Simulation summary

MnGeBO5 (space group #11)
functional: r²SCAN+U
ρ: 4.76 g/cm³
energy relative to competing phases: 64 meV per atom

BaCoO2 (space group #5)
functional: HSE06
computed band gap: 2.19 eV